Computed values

When the (111) surface of Al (Fm-3m) (7.0 Å film) is calculated with LDA (remark: doubtful: it includes the strain energy of another functional's geometry), the surface energy is 0.94 J/m2. Experiment gives Al (Fm-3m) a mean surface energy of 1.14 J/m² (at 23-32% of melting temperature, possibly oxidized surface, void annealing). When an As-on-Se substitution (As_Se) (next to 1 Mo and 2 Ta) in a sheet of tantalum molybdenum selenide TaMoSe₄ (1 in 24) is calculated with optB88-vdW, the work function is 5.67 eV. When the (11-20) facet of sodium lithium chloride NaLiCl₂ (R-3m, No. 166) (7.5 Å film) is calculated with HSE06@PBE, the calculated smallest direct gap is 6.057 eV. When a film with its surfaces parallel to the (100) planes of MgSiO₃ (about 10 Å thick (on the ordered crystal's own axes)) is calculated with PBE, the ionization energy is 6.50 eV.